| compound | symmetry | case | method | remark | result |
|---|---|---|---|---|---|
| B1 InAs | - | - | HSE06 | doubtful | elastic tensor component C11 148.9 GPa |
| Cl | Pbca | external pressure of 8 GPa | r2SCAN+D3(BJ) | - | calculated Eg^dir 1.802 eV |
| Nb₂ReS₃Se₃ | Cm | - | r2SCAN+rVV10 | - | density of states within about 0.2 eV of the Fermi energy 0.369 states/eV per atom |
| UBi2O6 | P-3m1 | +1.5% biaxial strain in the (0001) plane, other dimensions held | r²SCAN | - | mean nearest-neighbour (NN) spacing 2.210 angstrom; minimum first-shell distance around U 1.986 angstrom; d_max from U to its first coordination shell 1.986 angstrom |
| TiRuAl₂ | F-43m | biaxially strained by +0.75% in the (111) plane | vdW-DF-C09 | - | calculated Eg^dir 0.491 eV |
| C₄H₉NO₂Se | P-1 | +1% [010] uniaxial strain | DD-r2SCANH | - | calculated Eg^dir 6.947 eV |
| BeZnSeTe | P222₁ | - | GW (G0W0@PBEsol) | - | calculated band gap 2.39 eV |
| Cs₂NaGaBr₆ | Fm-3m | in the unit cell of Cs₂NaInBr₆ | PET-MAD-S 1.6+D3(BJ) (machine-learned potential) | - | VRH shear modulus G 9.51 GPa; aggregate Young's modulus Y (VRH) 23.51 GPa; elastic tensor component C11 28.11 GPa; elastic tensor component C12 8.25 GPa; elastic tensor component C44 9.24 GPa; isotropic Poisson ratio (VRH) 0.236 |
| BaMg₂LaMn | P4/mmm | - | PBEsol | - | ρ_calc 4.423 g/cc; lattice constant a 5.371 angstrom; mean distance d_avg of the 6 nearest atoms from the Mn site 2.614 angstrom |
| Ta2Pd3Pt3 | Pmmm | - | PBEsol | - | density of states within about 0.2 eV of the Fermi energy 0.351 states/eV per atom |
| PtCoAl | P6₃/mmc | - | HSE06 | doubtful | mean atomic volume 13.5 A^3/atom |
| MoTe₂ | - | 2D slab, in-plane εxx = εyy = +3.2% | LDA | - | calculated band gap 0.00 eV |
| CBr₄ | I-42m | - | GW (G0W0@HSE06) | - | calculated Eg^dir 6.305 eV; 50th-percentile optical transition energy 13.21 eV |
| LiClF₆ | R-3 | - | PBEsol+D3 | doubtful: it relaxed to a cell whose proportions differ from the given one's by over 8% | orientationally averaged effective hole mass (harmonic average) 2.917 m_0 |
| Ta₃Pd | Cmmm | external pressure of 8 GPa | HSE06 | - | calculated band gap 0.00 eV |
| Sb₂O₂Se | Immm | - | r²SCAN | - | density of states within about 0.2 eV of the Fermi energy 0.044 states/eV per atom |
| In₄AlAs₂Sb₃ | Imm2 | - | SOGGA | without LO-TO splitting | maximum zone-center phonon frequency (no LO-TO splitting) 312 cm-1 |
| LuNb₂Al₄ | I4/mmm | biaxially strained by +2% in the (001) plane | PBEsol | - | density of states within about 0.2 eV of the Fermi energy 0.545 states/eV per atom; E_strained − E_unstrained 10.79 meV atom⁻¹; mean biaxial stress (tension positive) 4.430 GPa |
| Cs₂Ba₂PAs | P4mm | - | HSE06 | - | calculated Eg^dir 1.494 eV; VRH shear modulus G 5.10 GPa; aggregate Young's modulus Y (VRH) 13.79 GPa; elastic tensor component C11 28.44 GPa; elastic tensor component C12 4.33 GPa; elastic tensor component C13 11.76 GPa |
| PuBi | Fm-3m | - | HSE06 | - | magnetic moment 2.56 μ_B/atom |
| Ca2TaN3 | C2/m | - | r²SCAN | - | formation energy -1.45 eV atom⁻¹ |
| ordered ScSi₀.₂₅Ge₀.₇₅ | P-1 | ordered, space group P-1, 50% unlike pairs | PET-OMAD-S (machine-learned potential) | - | bulk modulus 96 GPa |
| TiCu₂ | Cmcm | +1.5% [001] uniaxial strain | r2SCAN+rVV10 | - | density of states within about 0.2 eV of the Fermi energy 0.531 states/eV per atom |
| MoPt₃ | Pmmm | - | MACE-MPA-0 (machine-learned potential) | - | bulk modulus 283 GPa |